First-principles data

| Formula | Space group | Functional | Result |
|---|---|---|---|
| C28H32N2O4S4 | P-1, No. 2 | r²SCAN+rVV10 | electron effective mass for density of states calculations 15 m_0; CB effective density of states at 300 K 1.5e+21 per cm³; energy separation to the next conduction band 0.00 eV; effective mass of holes 19 m_0; m*_DOS,h 12 m_0; effective DOS Nv (T = 300 K) 1.1e+21 per cm³ |
| KTbMo2O8 | Pbcn, No. 60 | r2SCAN | electron effective mass for density of states calculations 3.5 m_0; CB effective density of states at 300 K 1.6e+20 per cm³; energy separation to the next conduction band 0.00 eV; effective mass of holes 3.8 m_0; m*_DOS,h 7.6 m_0; effective DOS Nv (T = 300 K) 5.3e+20 per cm³ |
| cristobalite-like GeSe2 | I-42d, No. 122 | r²SCAN+rVV10 | electron effective mass for density of states calculations 1.0 m_0; CB effective density of states at 300 K 2.5e+19 per cm³; energy separation to the next conduction band 0.00 eV; effective mass of holes 0.72 m_0; m*_DOS,h 0.71 m_0; effective DOS Nv (T = 300 K) 1.5e+19 per cm³ |
| sidorenkite (Na3Mn(CO3)(PO4)) | - | r²SCAN+U | electron effective mass for density of states calculations 0.57 m_0; CB effective density of states at 300 K 1.1e+19 per cm³; separation between the lowest conduction band and the next one of the same spin 1.17 eV; m*_DOS,h 17 m_0; effective DOS Nv (T = 300 K) 1.8e+21 per cm³; VB1–VB2 splitting in the spin channel of the VBM 0.08 eV |
| PbZn2(BO3)2 | Pccn | r2SCAN | electron effective mass for density of states calculations 0.75 m_0; CB effective density of states at 300 K 1.6e+19 per cm³; energy separation to the next conduction band 0.46 eV; effective mass of holes 2.4 m_0; m*_DOS,h 4.2 m_0; effective DOS Nv (T = 300 K) 2.2e+20 per cm³ |
| K3Na(SeO3)2 | P-3m1 | r2SCAN | electron effective mass for density of states calculations 1.9 m_0; CB effective density of states at 300 K 6.6e+19 per cm³; energy separation to the next conduction band 0.73 eV; effective mass of holes 11 m_0; m*_DOS,h 10 m_0; effective DOS Nv (T = 300 K) 8e+20 per cm³ |
| SrAu2F8 | I-4, No. 82 | r2SCAN | electron effective mass for density of states calculations 13 m_0; CB effective density of states at 300 K 1.1e+21 per cm³; energy separation to the next conduction band 0.01 eV; effective mass of holes 29 m_0; m*_DOS,h 21 m_0; effective DOS Nv (T = 300 K) 2.3e+21 per cm³ |
| Cs3TlV2Br9 | C2/m | r²SCAN+U+rVV10 | electron effective mass for density of states calculations 10 m_0; CB effective density of states at 300 K 8.4e+20 per cm³; separation between the lowest conduction band and the next one of the same spin 1.74 eV; effective mass of holes 26 m_0; m*_DOS,h 8.8 m_0; effective DOS Nv (T = 300 K) 6.6e+20 per cm³ |
| Rb3La2BiSe6 | C2/m | r²SCAN+rVV10 | electron effective mass for density of states calculations 2.2 m_0; CB effective density of states at 300 K 8.3e+19 per cm³; energy separation to the next conduction band 0.09 eV; effective mass of holes 2.3 m_0; m*_DOS,h 6.8 m_0; effective DOS Nv (T = 300 K) 4.5e+20 per cm³ |
| CsTlZrF6 | P312, No. 149 | r2SCAN | electron effective mass for density of states calculations 1.9 m_0; CB effective density of states at 300 K 6.7e+19 per cm³; energy separation to the next conduction band 0.84 eV; effective mass of holes 11 m_0; m*_DOS,h 13 m_0; effective DOS Nv (T = 300 K) 1.2e+21 per cm³ |
| K2CdGeTe4 | I-42m, No. 121 | r²SCAN+rVV10 | electron effective mass for density of states calculations 0.32 m_0; CB effective density of states at 300 K 4.5e+18 per cm³; energy separation to the next conduction band 2.72 eV; effective mass of holes 0.73 m_0; m*_DOS,h 2.1 m_0; effective DOS Nv (T = 300 K) 7.6e+19 per cm³ |
| Ba2ScGaO5 | Imma, No. 74 | r2SCAN | electron effective mass for density of states calculations 0.62 m_0; CB effective density of states at 300 K 1.2e+19 per cm³; energy separation to the next conduction band 0.76 eV; effective mass of holes 1.2 m_0; m*_DOS,h 2.9 m_0; effective DOS Nv (T = 300 K) 1.2e+20 per cm³ |